Computed values

formula  symmetry  case  functional  net spin on the atom (in its Voronoi cell) [electrons]
monoclinic HfO2  P21/c  W on Hf's site next to a vacancy of O, charge 0, spin 1, on the O site with 4 Hf at a mean 2.20 Å, about C1 symmetry, nucleus: W with 6 O at 2.06 to 2.19 Å, part of the defect and with the most spin  DD-PBE0 on HSE06 geometries  1.590
4H-SiC  -  B-for-Si substitution complexed with a vanadium-for-Si substitution, 4H polytype, charge -1, spin 1/2, on the hexagonal site of Si and the quasi-cubic site of Si, about C1 symmetry, nucleus: V with 4 C at 1.95 to 2.02 Å, part of the defect and with the most spin  DD-PBE0 on HSE06 geometries  0.984
monoclinic ZrO2  -  C–Cl defect pair (C_O–Cl_O), charge -2, spin 1/2, on the O site with 4 Zr at a mean 2.21 Å and the O site with 3 Zr at a mean 2.09 Å, about C1 symmetry, nucleus: Zr with 7 O at 2.06 to 2.28 Å, 3.11 Å from the atom with the most spin  r²SCAN on HSE06 geometries  0.180